Ca-alloyed SrHfO3 perovskite with 6 Ca on the Sr sublattice per 8 formula units (single quasi-random supercell, zero stress) was studied in r²SCAN+rVV10 (remark: not checked against measurements), where its energy relative to 0.25 perovskite SrHfO3 + 0.75 perovskite CaHfO3 equals 41.6 meV per formula unit.
Within r2SCAN meta-GGA, R3m InGaZnO4 with Si substituted for 4% of the In atoms (4.9×10²⁰ cm⁻³) (Ga and Zn on separate crystal planes, periodically arranged neutral dopants, cell fixed to the undoped r2SCAN one, spin-orbit interaction omitted) (remark: not checked against measurements) is found to have a Fermi level above the conduction band edge of 0.785 eV.
Si–Cl bond cleavage in SiCl(OH)2-Cl by F⁻ in aqueous solution (microsolvated by 3 extra waters, 1 mol/L etchant, associative route) was studied in ωB97M-V/SMD//B3LYP-D4 (remark: this method missed its lab check; the change with temperature is unreliable), where its Gibbs energy barrier at 80 °C (largest rise from the reactants or any minimum reached first) equals 40.1 kJ/mol and its log10 of the Eyring rate per bond in s⁻¹ (80 °C, 1 mol/L of etchant) equals 6.9.
Within ωB97M-V//ωB97X-D3(BJ), dissociative ionization of gaseous CoOF2 into CoF2 + O⁺ + 2 e⁻ by electron impact (remark: not checked against measurements) is found to have a thermochemical threshold energy at 0 K of 15.20 eV.